First-principles data

Formula  Symmetry  Case  Theory  Remark  Result
monoclinic ZrO2  P21/c  substitutional Co on the Zr site, charge -1, spin 2, about C1 symmetry, nucleus: O with 1 Co at 2.01 Å and 2 Zr at 2.03 to 2.04 Å, 2.01 Å from the atom with the most spin  PBEsol on HSE06 geometries  -  isotropic ¹⁷O hyperfine coupling a -13.4 MHz; axial ¹⁷O hyperfine coupling b (A∥ = a + 2b) -5.55 MHz; quadrupole coupling eQVzz/h of ¹⁷O -1.87 MHz; net spin on the atom (in its Voronoi cell) 0.158 electrons
monoclinic HfO2  -  vacancy–Ba complex (V_O–Ba_Hf), on O bonded to 3 Hf at 2.08 Å on average, magnetization 0 μB per cell at charge 0 and 1 μB per cell at charge -1  DD-r²SCAN  the host also self-traps holes; such values missed their lab check  emission width at 0 K (hole capture at charge -1) 0.51 eV